Calculated properties

Calculations on an In atom (bonded to 6 O at 2.09 to 2.26 Å) in amorphous multicomponent oxide with In, Ga and Zn cations in a mole ratio of 5:1:3 (melt-quench model no. 5, without defects) with LAK on r2SCAN geometries (remark: such values missed their lab check, which had only other elements; a learned potential made the glass) yield a ¹¹⁵In quadrupolar coupling constant C_Q of -135 MHz.
With LAK on r2SCAN geometries, we obtain for an In atom (bonded to 6 O at 2.03 to 2.60 Å) in In2O3 with an amorphous structure (melt-quench model no. 5, without defects) (remark: such values missed their lab check, which had only other elements; a learned potential made the glass) a ¹¹⁵In quadrupolar coupling constant C_Q of -344 MHz.
Calculations on an In atom (bonded to 5 O; 2.75 Å from the defect) at interstitial H (charge +1; as a hydroxyl; nearest metals Zn at 2.4 Å, Zn at 2.5 Å, Zn at 2.6 Å, In at 2.7 Å and Zn at 3.0 Å) in amorphous indium-zinc oxide (1:2 In:Zn) with LAK on r2SCAN geometries (remark: such values missed their lab check, which had only other elements; a learned potential made the glass) yield a ¹¹⁵In quadrupolar coupling constant C_Q of 178 MHz.
Calculations on an In atom (bonded to 5 O and 1 H; to 6 O without the defect; 2.25 Å from the defect) at an O vacancy holding two H (charge 0; as two H on metals; the missing O was bonded to 4 In; nearest metals In at 2.1 Å, In at 2.2 Å, In at 2.5 Å, In at 2.5 Å and Ga at 3.6 Å) in amorphous multicomponent oxide with In, Ga and Zn cations in a mole ratio of 3:1:2 with LAK on r2SCAN geometries (remark: such values missed their lab check, which had only other elements; a learned potential made the glass; the sign means little, as η is near 1) yield a ¹¹⁵In quadrupolar coupling constant C_Q of -157 MHz.
With HSE06 on r2SCAN geometries, we obtain for an In atom (bonded to 5 O; 2.87 Å from the defect) at interstitial H (charge -1; as H on metal; nearest metals Zn at 1.6 Å, Zn at 1.7 Å, In at 2.9 Å, In at 3.3 Å and Zn at 3.6 Å) in amorphous indium-zinc oxide (2:1 In:Zn) (remark: such values missed their lab check, which had only other elements; a learned potential made the glass; usually not the lowest form at this charge; includes a lasting rearrangement of the glass) a ¹¹⁵In quadrupolar coupling constant C_Q of 242 MHz.
With r2SCAN, we obtain for an In atom (bonded to 5 O; to 6 O without the defect; 2.83 Å from the defect) at an O vacancy holding one H (charge +1; as H on metal; the missing O was bonded to 3 In and 1 Ga; nearest metals Ga at 1.9 Å, In at 2.3 Å, In at 2.5 Å, In at 2.8 Å and In at 3.5 Å) in amorphous multicomponent oxide with In, Ga and Zn cations in a mole ratio of 10:1:1 (remark: such values missed their lab check, which had only other elements; a learned potential made the glass) a ¹¹⁵In quadrupolar coupling constant C_Q of 262 MHz and an electric field gradient asymmetry parameter of 0.20.
Calculations on an In atom (bonded to 5 O at 2.07 to 2.57 Å) in amorphous multicomponent oxide with In, Ga and Zn cations in a mole ratio of 3:1:1 (melt-quench model no. 7, without defects) with LAK on r2SCAN geometries (remark: such values missed their lab check, which had only other elements; a learned potential made the glass) yield a ¹¹⁵In quadrupolar coupling constant C_Q of 215 MHz.
With r2SCAN, we obtain for an In atom (bonded to 6 O; 3.17 Å from the defect) at interstitial H (charge +1; as a hydroxyl; nearest metals Zn at 2.5 Å, Zn at 2.5 Å, In at 2.7 Å, In at 3.0 Å and In at 3.0 Å) in amorphous indium-zinc oxide (1:1 In:Zn) (remark: such values missed their lab check, which had only other elements; a learned potential made the glass) a ¹¹⁵In quadrupolar coupling constant C_Q of -224 MHz and an electric field gradient asymmetry parameter of 0.38.
Calculations on an In atom (bonded to 6 O at 2.05 to 2.22 Å) in amorphous multicomponent oxide with In, Ga and Zn cations in a mole ratio of 2:1:3 (melt-quench model no. 7, without defects) with LAK on r2SCAN geometries (remark: such values missed their lab check, which had only other elements; a learned potential made the glass) yield a ¹¹⁵In quadrupolar coupling constant C_Q of -158 MHz.
Calculations on an In atom (bonded to 5 O at 2.07 to 2.21 Å) in amorphous indium-zinc oxide (5:1 In:Zn) (melt-quench model no. 7, without defects) with r2SCAN with semicore states (remark: such values missed their lab check, which had only other elements; a learned potential made the glass) yield a ¹¹⁵In quadrupolar coupling constant C_Q of 224 MHz.
With LAK on r2SCAN geometries, we obtain for an In atom (bonded to 5 O and 1 H; to 5 O without the defect; 1.88 Å from the defect) at interstitial H (charge -1; as H on metal; nearest metals In at 1.8 Å, In at 1.9 Å, In at 3.0 Å, In at 3.1 Å and In at 3.1 Å) in amorphous In-Ga oxide (In:Ga = 3:1) (remark: such values missed their lab check, which had only other elements; a learned potential made the glass; usually not the lowest form at this charge) a ¹¹⁵In quadrupolar coupling constant C_Q of -237 MHz.
With LAK on r2SCAN geometries, we obtain for an In atom (bonded to 4 O; 3.12 Å from the defect) at an O vacancy holding two H (charge +2; as one H on metal and a hydroxyl; the missing O was bonded to 1 In and 2 Ga; nearest metals Ga at 1.9 Å, In at 2.1 Å, Ga at 2.5 Å, In at 3.1 Å and Ga at 3.5 Å) in amorphous In-Ga-Zn oxide (In:Ga:Zn = 2:3:1) (remark: such values missed their lab check, which had only other elements; a learned potential made the glass) a ¹¹⁵In quadrupolar coupling constant C_Q of 192 MHz.